film of cubic CeO₂ (111) on orthorhombic Ag₃PS₄ (010); r2SCAN+rVV10 with HSE06 band edges; VBM of the film relative to the substrate -1.87 eV; CBM of the film relative to the substrate -0.690 eV
Cs₃RbSe₂O₆ (space group P3̄m1, trigonal); r2SCAN+rVV10; interfacial adhesion work W_adh with Ag(111) at the r²SCAN+rVV10 level 0.19 J m-2; r2SCAN+rVV10 interfacial energy with Ag(111) 1.27 J m-2; wetting ratio Wad/2γ with Ag(111) (r²SCAN+rVV10) 0.08
film of orthorhombic Si₂N₂O (110) on tetragonal ZrO₂ (100), lattice match 2; r2SCAN+rVV10; interfacial work of separation 2.47 J m-2; shortest film–substrate distance 1.61 Å; interfacial dipole shift 1.81 eV
Fm-3m Co2FeGa(110) on Pnma PrScO3(100); r2SCAN+rVV10; shortest film–substrate distance 1.92 Å; interfacial dipole shift 1.05 eV